Computed values

Crystal  Space group  System  Functional  Remark  Calculated band gap [eV]  experiment
L10 CdPt  -  -  PBEsol  -  0.00  -
rhombohedral YGaN₂  R3m  -  HSE06  -  2.34  -
rhombohedral Rb₂AuH  R3̄m  constrained to the Cs₂AuH lattice  MS1  -  2.69  -
Ga2NAs  P3m1  +1.5% biaxial strain in the (11-20) plane, other dimensions held  HSE06  doubtful: the cell isn't fully relaxed  0.00  -
HfZrO4  P21/m  on the lattice of HfTiO4  HSE06  -  6.33  -
orthorhombic Nb₃Ru₂Mo  Amm2  -  PBEsol  -  0.00  -
tetragonal ordered ZnSn₀.₅Ge₀.₅N₂  I4̄  -  mTASK  -  1.57  -
cubic KTaO₃  Pm3̄m  shear strain of +1.8% between the [001] and [110] directions  DD-RSH-CAM  -  4.57  KTaO3 (Pm-3m): band gap 3.6 eV (n-type)
rhombohedral GaIn₄As₃Bi₂  R3m  constrained to the GaIn₄As₃Sb₂ lattice  HSE06  -  0.00  -
orthorhombic Cu₂In₂B  Immm  -  HSE06  -  0.00  -
SrPtSi2  R-3m  -  HSE06  -  0.00  -
rhombohedral Na₂SrPbCl₆  R3  -  TASK  -  6.04  -
trigonal ZrAs₂O₆F₂  P3̄m1  at 2 GPa  evGW@r²SCAN  -  7.67  -
Ba3Sn2O7  Cmmm  +1% biaxial strain in the (001) plane  DD-RSH-CAM  -  4.69  -
monoclinic In₈SnPb  C2/m  -2.4% isotropic strain within the (010) plane  HSE12s  -  0.00  -
orthorhombic LaTaO₄  Cmc2₁  -3.6% isotropic strain within the (010) plane  HSE06  -  5.19  -